First-principles data

We ran r2SCAN+SOC on the WIr (110) surface (No. 123) (5.8 Å thick layer) and found that its near-Fermi-level density of states (DOS, window half-width ≈ 0.2 eV) is 0.920 states/eV per atom.

When ScZrSi (No. 129) is calculated with DFT-r2SCAN, the near-Fermi-level density of states (DOS, window half-width ≈ 0.2 eV) is 0.643 states/eV per atom.

When the FePd2Au (110) surface (No. 123) (5.9 Å thick layer) is calculated with BLYP, the near-Fermi-level density of states (DOS, window half-width ≈ 0.2 eV) is 0.733 states/eV per atom, the DOS spin polarization near E_F is -66.04 % and the largest atomic spin magnetic moment is 3.281 Bohr magnetons.

When the La2Ir2Cu (100) surface (No. 71) (8.6 Å thick layer) is calculated with DFT-PBEsol (remark: doubtful), the near-Fermi-level density of states (DOS, window half-width ≈ 0.2 eV) is 0.703 states/eV per atom.

When the YPd2Zn4 (100) surface (No. 136) (3.7 Å thick layer) is calculated with r2SCAN+D3(BJ)-ATM (remark: doubtful), the near-Fermi-level density of states (DOS, window half-width ≈ 0.2 eV) is 0.589 states/eV per atom.

When the Au2PdSn (100) surface (No. 119) (4.1 Å thick layer) is calculated with DFT-PBEsol (remark: doubtful), the near-Fermi-level density of states (DOS, window half-width ≈ 0.2 eV) is 0.391 states/eV per atom.

We ran DFT-r2SCAN on the δ-Al3Ni2 (11-20) surface (6.0 Å thick layer) (remark: doubtful) and found that its near-Fermi-level density of states (DOS, window half-width ≈ 0.2 eV) is 0.476 states/eV per atom.

When the Ta3Nb2W5 (110) surface (No. 10) (9.5 Å thick layer) is calculated with DFT-r2SCAN (remark: doubtful), the near-Fermi-level density of states (DOS, window half-width ≈ 0.2 eV) is 0.778 states/eV per atom.

When the MoRh2Al (110) surface (No. 123) (6.0 Å thick layer) is calculated with DFT-r2SCAN, the near-Fermi-level density of states (DOS, window half-width ≈ 0.2 eV) is 0.834 states/eV per atom.

When the FeIr4Rh3 (010) surface (No. 12) (6.7 Å thick layer) is calculated with optB88-vdW, the near-Fermi-level density of states (DOS, window half-width ≈ 0.2 eV) is 1.449 states/eV per atom, the DOS spin polarization near E_F is 2.35 % and the largest atomic spin magnetic moment is 3.024 Bohr magnetons.

When the MoCu4 (110) surface (No. 139) (7.2 Å thick layer) is calculated with SG4, the near-Fermi-level density of states (DOS, window half-width ≈ 0.2 eV) is 0.608 states/eV per atom.

When LaAgAl4Ge2 (No. 166) is calculated with DFT (LDA), the near-Fermi-level density of states (DOS, window half-width ≈ 0.2 eV) is 0.231 states/eV per atom.

We ran DFT (LDA) on the (110) surface of Ni4AgAl5 (P4/mmm) (6.1 Å film) and found that its near-Fermi-level density of states (DOS, window half-width ≈ 0.2 eV) is 0.470 states/eV per atom.

When a film with its surfaces parallel to the (001) planes of LaCuIn2 (about 11 Å thick, orientation given in the ordered crystal's axes, with cadmium in place of the outermost indium) is calculated with v2-sregTM, the near-Fermi-level density of states (DOS, window half-width ≈ 0.2 eV) is 0.697 states/eV per atom.

We ran DFT-HSE06 on the (101) surface of La2NiAl4Ge2 (I4/mmm) (4.1 Å film) and found that its near-Fermi-level density of states (DOS, window half-width ≈ 0.2 eV) is 0.719 states/eV per atom.

When the AgCu9 (010) surface (No. 12) (3.6 Å thick layer) is calculated with DFT-PBEsol, the near-Fermi-level density of states (DOS, window half-width ≈ 0.2 eV) is 0.423 states/eV per atom.

We ran optB88-vdW on the CoNiCu2 (11-20) surface (No. 166) (3.7 Å thick layer) and found that its near-Fermi-level density of states (DOS, window half-width ≈ 0.2 eV) is 0.960 states/eV per atom, its DOS spin polarization near E_F is -61.68 % and its largest atomic spin magnetic moment is 1.855 Bohr magnetons.

We ran HSEsol on the SrAg5In (100) surface (No. 119) (3.6 Å thick layer) (remark: doubtful) and found that its near-Fermi-level density of states (DOS, window half-width ≈ 0.2 eV) is 0.367 states/eV per atom.

When Ti2AgAl3 (No. 65) is calculated with DFT-HSE06, the near-Fermi-level density of states (DOS, window half-width ≈ 0.2 eV) is 0.308 states/eV per atom.

When a film with its surfaces parallel to the (10-10) planes of PtAg5 (~13 Å thick ({11-20} of the parent hexagonal lattice), outermost Ag replaced by Hg) is calculated with DFT-r2SCAN, the near-Fermi-level density of states (DOS, window half-width ≈ 0.2 eV) is 0.296 states/eV per atom.

When the Zr2TaMoC4 (11-20) surface (No. 160) (8.0 Å thick layer) is calculated with DFT-PBEsol, the near-Fermi-level density of states (DOS, window half-width ≈ 0.2 eV) is 0.377 states/eV per atom.

When W4Mo (No. 87) is calculated with DFT-PBEsol, the near-Fermi-level density of states (DOS, window half-width ≈ 0.2 eV) is 0.487 states/eV per atom.

We ran DFT-PBEsol on the (101) surface of Hf5Ru4In (P4/mmm) (9.4 Å film) and found that its near-Fermi-level density of states (DOS, window half-width ≈ 0.2 eV) is 0.766 states/eV per atom.

We ran DFT-HSE06 on the ScZrRuFe (110) surface (No. 216) (11.1 Å thick layer) and found that its near-Fermi-level density of states (DOS, window half-width ≈ 0.2 eV) is 0.396 states/eV per atom, its DOS spin polarization near E_F is -3.39 % and its largest atomic spin magnetic moment is 2.791 Bohr magnetons.

We ran DFT-PBEsol on the WPt2Ge3 (110) surface (No. 26) (10.1 Å thick layer) and found that its near-Fermi-level density of states (DOS, window half-width ≈ 0.2 eV) is 0.404 states/eV per atom.

We ran DFT-HSE06 on a film with its surfaces parallel to the (010) planes of MgOsO4 (film thickness ca. 13 Å, Miller indices {110} in the underlying tetragonal lattice, S substitution at the outermost O positions) and found that its near-Fermi-level density of states (DOS, window half-width ≈ 0.2 eV) is 0.052 states/eV per atom and its DOS spin polarization near E_F is 29.41 %.

When the Nb3WMo2 (010) surface (No. 8) (4.8 Å thick layer) is calculated with DFT-PBEsol, the near-Fermi-level density of states (DOS, window half-width ≈ 0.2 eV) is 1.041 states/eV per atom.

We ran DFT (LDA) on the LiMgPdSn-type TiFeCoSn (110) surface (8.5 Å thick layer) and found that its near-Fermi-level density of states (DOS, window half-width ≈ 0.2 eV) is 1.202 states/eV per atom, its DOS spin polarization near E_F is -21.93 % and its largest atomic spin magnetic moment is 1.893 Bohr magnetons.

We ran optPBE-vdW on the (11-20) surface of Ta3TiC4 (R-3m) (4.7 Å film) and found that its near-Fermi-level density of states (DOS, window half-width ≈ 0.2 eV) is 0.653 states/eV per atom.

When the (100) surface of YPt2Cu2 (I4/mmm) (3.7 Å film) is calculated with HSE12s (remark: doubtful), the near-Fermi-level density of states (DOS, window half-width ≈ 0.2 eV) is 0.443 states/eV per atom.

We ran DFT-r2SCAN on the (100) surface of Mn4RhCo3 (I4/mmm) (8.1 Å film) and found that its near-Fermi-level density of states (DOS, window half-width ≈ 0.2 eV) is 0.667 states/eV per atom, its DOS spin polarization near E_F is 44.61 % and its largest atomic spin magnetic moment is 3.789 Bohr magnetons.

When the (100) surface of SrMg2PtGa (I4mm) (4.4 Å film) is calculated with DFT-PBEsol (remark: doubtful), the near-Fermi-level density of states (DOS, window half-width ≈ 0.2 eV) is 0.581 states/eV per atom.